Q: What does PBEsol give for ordered PbS0.5Se0.5 (space group P4/mmm)?
A: The E_f is -0.5 eV atom⁻¹.

Task: estimate the rSCAN result for a nanosheet of SnSb2Te4 (space group R-3m) (1 layer).
Answer: calculated minimum direct energy gap 0.848 eV

Task: estimate the PET-OMat-S+D3(BJ) (machine-learned potential) result for ordered Sc0.5Ga0.5N (space group C2).
Answer: E_f -1.1 eV atom⁻¹

Q: What does HSE06@PBE give for the (10-10) surface of wurtzite ZnSe (space group P63mc) (14.0 Å film)?
A: The calculated electronic band gap is 2.5 eV.
Experimentally, bulk ZnSe (wurtzite, P63mc) has a band gap of 2.8 eV.

Task: estimate the r2SCAN result for neutral Ga_{P} (site 5 of 5) in Al2Ga4P5As (space group Pmm2) (48-atom cell, from the pure elements) (remark: doubtful: it includes the strain energy of another functional's geometry).
Answer: E_f 3.4 eV

Task: estimate the PBE result for the (100) surface of CdHfAs2O8 (space group I-4m2) (3.4 Å film) (remark: doubtful: it includes the strain energy of another functional's geometry).
Answer: surface energy 0.6 J m⁻²

Task: estimate the optB88-vdW result for MoTiN (space group I4_1md) (remark: doubtful: it includes the strain energy of another functional's geometry).
Answer: E_f -0.9 eV atom⁻¹

Q: What does PBEsol give for Bi_{Ge} in ordered Si0.5Ge0.5 (space group P3m1) (1 in 18)?
A: The unit-cell edge length a is 3.955 Å, the length of lattice vector c is 6.449 Å, the mean distance between the dopant and its 4 nearest neighbours is 2.649 Å and the ΔV/V (per-atom volumes) is 1.982 %.